## Hf₀.₅Zr₀.₅O₂ (polar orthorhombic, Pca2_1) co-doped with Y on 6.25% and Ce on 3.12% of cation sites, with charge-compensating vacancies on 1.56% of the O sublattice, cell relaxed to zero stress, single Zr₁₅Hf₁₄Y₂CeO₆₃ SQS, all units switched together via the tetragonal structure
PBEsol results
remark: not checked against measurements
ferroelectric switching energy barrier: 43.5 meV per formula unit
E_reversed − E_initial (dopants fixed in place): 24.0 meV per formula unit
ferroelectric polarization Ps along c, half of the total reversal 2P_s: 47.2 μC/cm²